According to DFT-r2SCAN, FeGaIrTi [#216] (remark: without LO-TO splitting) has a top zone-centre optical mode of 266 cm^-1.